Calculated properties

At the vdW-DF-C09 level, Mo2SbTe3 (P3m1) (on the lattice of Bi2SbTe3) shows a density of states within about 0.4 eV of the Fermi energy of 0.662 states/eV per atom, a spin polarization near the Fermi level of 0.62 % and a maximum local spin moment of 2.622 μB.

At the revTPSS level, As2PBr (P3m1) shows a density of states within about 0.4 eV of the Fermi energy of 0.338 states/eV per atom.

At the SCAN level, Au6SbAsO8 (P23) shows a density of states within about 0.4 eV of the Fermi energy of 0.387 states/eV per atom.

According to PBE+D3(BJ), WTi2ReS8 (P-6m2) (remark: doubtful: the average over energy may be far from the value at the Fermi level itself, and can even change the other way) has a density of states within about 0.4 eV of the Fermi energy of 0.368 states/eV per atom.

At the GGA-PBEsol level, W2GeSi3 (Cmmm) (-2% uniaxial strain along [100]) shows a density of states within about 0.4 eV of the Fermi energy of 0.170 states/eV per atom, an elastic strain energy of 6.487 meV per atom and a σ_uniaxial (tensile > 0) of -7.714 GPa.

According to GGA-PBEsol, K3W4O12 (Im-3m) (+2% uniaxial strain along [001], other dimensions held) has a density of states within about 0.4 eV of the Fermi energy of 0.179 states/eV per atom, an elastic strain energy of 7.469 meV per atom and a σ_uniaxial (tensile > 0) of 9.371 GPa.

At the GGA-PBEsol level, Zr4AlN3 (P63/mmc) (at 10 GPa) shows a density of states within about 0.4 eV of the Fermi energy of 0.239 states/eV per atom.

At the DFT-LDA level, CsTe2Se6 (R-3m) shows a density of states within about 0.4 eV of the Fermi energy of 0.526 states/eV per atom.

At the GGA-PBE level, ZrVP (Pnma) shows a density of states within about 0.4 eV of the Fermi energy of 0.512 states/eV per atom.

According to r²SCAN, Pd8Pb3Si (P-6m2) (at 4 GPa) has a density of states within about 0.4 eV of the Fermi energy of 0.426 states/eV per atom.

According to DFT-LDA, ZrTiSi4 (Pmmn) (+3% biaxial strain in the (010) plane) has a density of states within about 0.4 eV of the Fermi energy of 0.291 states/eV per atom, an elastic strain energy of 20.89 meV per atom and an average in-plane stress (σxx + σyy)/2 (tensile > 0) of 7.226 GPa.

According to GGA-PBE, Fe8Co5Ni3 (P2/m) (+0.8% biaxial strain in the (001) plane) has a density of states within about 0.4 eV of the Fermi energy of 0.959 states/eV per atom, a spin polarization near the Fermi level of -67.09 %, a maximum local spin moment of 2.759 μB, an elastic strain energy of 0.988 meV per atom and an average in-plane stress (σxx + σyy)/2 (tensile > 0) of 1.972 GPa.